{"compound": "Mn2ZnS3", "space_group": "Immm", "system": "(001) surface, 21.4 Å film", "method": "HSE03", "remark": "not the ground state", "magnetic moment [μB/atom]": 1.67}
{"compound": "(010) Ca3MnO4 surface", "space_group": "C2/m, #12", "system": "film thickness 8.3 Å", "method": "DFT-PBEsol", "magnetic moment [μB/atom]": 0.62}
{"compound": "TiVO4", "space_group": "P-421m", "system": "(100) surface, 6.8 Å film", "method": "DFT-PBEsol", "magnetic moment [μB/atom]": 0.16}
{"compound": "Fe3Ge", "space_group": "Pm-3m", "system": "(111) surface, 4.1 Å film", "method": "DFT-PBEsol", "magnetic moment [μB/atom]": 1.73}
{"compound": "MnBiFe2O6", "space_group": "R3", "method": "DFT-PBE", "remark": "not the ground state", "magnetic moment [μB/atom]": 0.94}
{"compound": "TaMnGe4", "space_group": "C2/m, #12", "method": "DFT-PBE", "magnetic moment [μB/atom]": 0.16}
{"compound": "(11-20) FeMnSSe surface", "space_group": "R3m, #160", "system": "film thickness 3.5 Å", "method": "WC", "magnetic moment [μB/atom]": 1.22}
{"compound": "(001) MnReGe2 surface", "space_group": "P21, #4", "system": "film thickness 14.4 Å", "method": "DFT-PBEsol", "magnetic moment [μB/atom]": 0.42}
{"compound": "CrTe", "system": "film with its surfaces parallel to the (10-10) planes, about 10 Å thick, with selenium in place of the outermost tellurium", "method": "LDA (VWN)", "magnetic moment [μB/atom]": 1.81}
{"compound": "(100) TiCrO4 surface", "space_group": "Pmn21, #31", "system": "film thickness 4.4 Å", "method": "DFT (r2SCAN)", "magnetic moment [μB/atom]": 0.33}
{"compound": "(001) MnGe surface", "space_group": "P213, #198", "system": "film thickness 9.2 Å", "method": "RPBE", "magnetic moment [μB/atom]": 0.85}
{"compound": "HfTi2VO8", "space_group": "P-1, #2", "method": "hybrid DFT (HSE06)", "magnetic moment [μB/atom]": 0.08}